Computed values

When a Mo atom (bonded to 5 S at 2.37 to 2.40 Å; 2.3 Å from the defect's centre; 3.0 Å into the monolayer MoS2 from the other interface) at an S vacancy (charge -2; spin moment 2 μB; 1.5 Å into the monolayer MoS2 from the interface) in a stack of amorphous HfO2/monolayer MoS2 stack is calculated with r2SCAN ΔSCF on HSE06+D3(BJ) geometries (remark: atoms' shifts narrowly missed their lab check; one small model of the interface; the mean of any spin-split line), the core-level Mo 3d binding-energy shift (relative to the mean line inside the monolayer MoS2 without the defect) is -1.39 eV.

When Mo_{W}–H_{i} in tungstenite (tungsten disulfide) in #194 (2H polytype, at the measured lattice, charge +1, atom: Mo with 6 S at 2.40 Å, part of the defect) is calculated with PBEsol ΔSCF on r2SCAN geometries (remark: such values missed their lab check, which had only other elements), the core-level Mo 3d binding-energy shift (relative to Mo on W's site at charge 0) is 0.41 eV.

We ran HSE06 ΔSCF on HSE06+D3(BJ) geometries on a Mo atom (bonded to 5 S at 2.35 to 2.39 Å; 4.1 Å from the defect's centre; 3.0 Å into the monolayer MoS2 from the other interface) at an S vacancy with added 2 F (charge -1; spin moment 1 μB; 0.7 Å into the monolayer MoS2 from the interface) in a stack of amorphous SiO2/monolayer MoS2 stack (remark: atoms' shifts narrowly missed their lab check; one small model of the interface; the mean of any spin-split line; includes a wider rearrangement of the stack; atoms move off their sites) and found that its core-level Mo 3d binding-energy shift (relative to the same atom without the defect) is -0.77 eV.

When Ta_{Mo}–V_{S} in 2H-molybdenum disulphide in #194 (2H polytype, at the measured lattice, charge -1, atom: Mo with 5 S at 2.38 to 2.40 Å, 2.4 Å from the defect) is calculated with PBEsol ΔSCF on r2SCAN geometries (remark: such values missed their lab check, which had only other elements), the core-level Mo 3d binding-energy shift (relative to the perfect crystal) is -0.66 eV.